DFT results

* a-InGaZnO₄ (6.9 OH/nm²), surface Ga atom (bonded to 3 O, and to O of the adsorbate; 1.2 Å below the adsorbate-free surface's top heavy atom) beside intact adsorbed Si(OEt)4, adsorbate coverage of 0.86 per nm²: PBEsol ΔSCF on r2SCAN+rVV10 geometries (remark: its lab check passed, but had no case like this; one small patch, and a learned potential made the glass; the surface is metastable, as it has a lower form; partly dissociated, with a bond stretched by over 18%; its calibration, in a metal, may not carry over; a bond of the surface opens) gallium 2p3/2 ionisation energy referred to the adsorbate-free surface's vacuum level after calibration against a single measured line 1122.00 eV
* P2O5-SiO2 glass with an atomic ratio Si:P of 8:1 (model composition Si₃₂P₄O₇₄), one H2O molecule, most favorable site in one cell, center to nearest glass atom 1.96 Å before insertion, shortest contact after insertion 1.63 Å for H–O: PBE0-D3(BJ) on r2SCAN+rVV10 geometries (remark: not checked against measurements; the glass is a bond-switching model) dissolution energy (referenced to the free gas, negative if favorable) -0.56 eV
* a 2-atom Sn cluster on bare α-Al2O3(0001), lowest form found, unreacted with the surface: PBEsol (remark: the same calculation in r2SCAN+rVV10 missed its lab check) energy released per atom when isolated adatoms aggregate into the cluster (positive if exothermic) 0.55 eV, energy to remove one atom from the cluster as an isolated adatom 1.10 eV
* gas-phase proton-transfer reaction SiF₄ + HCOOH → SiF₃OCHO + HF: PW6B95-D3(BJ)//ωB97X-D3(BJ) (remark: the same calculation in ωB97M-V missed its lab check on activation energies; the saddle lies below the separated products) activation enthalpy at 298 K relative to the separated reactants on the singlet surface 45.4 kJ mol⁻¹
* the gas-phase dissociation ZnEt(CF3) → ZnEt + CF3: B2GP-PLYP-D3(BJ)//ωB97X-D3(BJ) (remark: not checked against measurements) bond dissociation energy at 0 K 3.09 eV
* gaseous MnCl, name: manganese monochloride: ωB97M-V//ωB97X-D3(BJ) Mn 4s character of the excess-electron orbital in the relaxed anion 80 %, Mn 3d character of the excess-electron orbital in the relaxed anion 7 %, contribution from outside the free atoms' occupied shells to the extra electron's orbital in the optimised anion 8 %, root-mean-square orbital radius r_rms of the excess electron (relaxed anion) 2.2 Å
* Si-O bond breaking (silylated oxide or low-k film cluster: SiF₃-OSi(CH₃)₃, etching species: HF₂⁻, solvent: water), explicit solvation by 3 further H2O, 1 mol dm⁻³ etchant, associative mechanism as an alternative to the lowest route found: ωB97M-V/SMD//B3LYP-D4 (remark: this method missed its lab check; rough, as a constrained structure stands in for a saddle) Δ‡G at 25 °C (greatest increase from the reactants or any preceding local minimum) 30.1 kJ mol⁻¹
* isolated slab with 8 metal-atom layers built from bulk P21/c Hf₀.₅Zr₀.₅O₂ in the (1̄01) orientation, 35 Å² in-plane cell with alternate Hf and Zr layers, 1 O removed and 1 NH substituted at each of the two surfaces: r2SCAN+rVV10 (remark: not checked against measurements) surface energy per unit area (mean of both faces, relative to the crystal and free NH3 and H2O at 0 K) 2.20 J m⁻², excess energy over the bulk monoclinic (P21/c) polymorph and free NH₃ and H₂O molecules at 0 K 602.4 meV per cation, substitution energy relative to the clean slab, per O replaced by NH, with NH₃ as reactant and H₂O as by-product (negative if exothermic) 1.045 eV